Calculated properties

| formula | system | theory | remark | energy barrier from the initial state to the transition state [eV] | E_a,rev [eV] | ΔE_rxn [eV] |
|---|---|---|---|---|---|---|
| a regular O atom near the interface of Al2O3 on cation-terminated In0.5Ga0.5As(001) | 0.6 Å into the amorphous Al2O3 from interface 1, the upper cation-terminated (001) face of In0.5Ga0.5As against Al2O3, total charge +1, reaction: H in a bond of the channel → H on the interface's O | r2SCAN meta-GGA | one path at one site in one model; the bonds that change differ from those named; not checked against measurements | 0.08 | 0.87 | -0.79 |